DFT results

MS-PBEl run on monoclinic Mg2VTaN4 (P2/m), using the Mg2TiTaN4 cell parameters finished: density of states within about 0.2 eV of the Fermi energy = 0.218 states/eV per atom, spin polarisation of the electronic states near the Fermi level = 64.03 %, largest single-site spin moment (m_max) = 1.578 μ_B
r²SCAN run on tetragonal Hf4CO3 (P4/mmm) finished: atomic volume = 11.9 Å3/atom
revM11 run on tetragonal YScIn2N4 (P4/mmm) finished: computed smallest direct gap = 6.141 eV
HSE06 run on VB3 (R-3m) finished: density of states within about 0.2 eV of the Fermi energy = 0.168 states/eV per atom, G_H = 186.7 GPa, VRH Young's modulus = 450.3 GPa, single-crystal elastic constant C11 = 618.4 GPa, single-crystal elastic constant C12 = 115.8 GPa, single-crystal elastic constant C13 = 184.4 GPa
SevenNet-0 (machine-learned potential) run on ZrRuIrSi2 (I-4m2) finished: atomic volume = 15.7 Å3/atom
r²SCAN run on AlInN2 (P-4m2), +3% uniaxial strain along [100], other dimensions held (remark: without LO-TO splitting) finished: highest phonon wavenumber at q = 0 (without LO–TO splitting) = 621 cm⁻¹
HSE06 run on cubic TaRhAgCu (F-43m) finished: lowest optical-branch frequency at the BZ center (negative for an imaginary mode) = 119.4 cm⁻¹
PET-OMat-S (machine-learned potential) run on Ta3Ti2 (I4/mmm) (remark: doubtful: it relaxed to a cell whose proportions differ from the given one's by over 8%) finished: lowest optical-branch frequency at the BZ center (negative for an imaginary mode) = 70.83 cm⁻¹
GGA-PBEsol run on tetragonal MnCo2Ga3 (P4/mmm) finished: magnetization M = 0.39 Bohr magnetons per atom
rSCAN run on orthorhombic AlB2P2As (Imm2), pressure: 2.5 GPa finished: atomic volume = 14.7 Å3/atom
TPSS run on tetragonal SrCaRu2Ge2 (P4mm) finished: density of states within about 0.4 eV of the Fermi energy = 0.449 states/eV per atom
r2SCAN+rVV10 run on NiAs-type chromium(II) selenide (remark: not the ground state) finished: magnetization M = 2.00 Bohr magnetons per atom
r²SCAN run on cubic IrRhIn2 (Fm-3m) finished: density of states within about 0.2 eV of the Fermi energy = 0.543 states/eV per atom, mean magnitude of the group velocity on the Fermi surface = 4.103 10⁵ m/s, orientationally averaged unscreened plasma frequency = 4.912 eV, direction-averaged ρλ = 14.21 10⁻¹⁶ Ω m²
evGW0@r2SCAN run on monoclinic Cu2CdIn2Se3S2 (Cm) finished: computed VBM–CBM gap = 0.43 eV
HSE06 run on Zr2N (P42/mnm) finished: atomic volume = 15.9 Å3/atom
HSE06 run on tetragonal CsCaP (P4/nmm), (001)-plane biaxial strain: +1% finished: computed smallest direct gap = 2.628 eV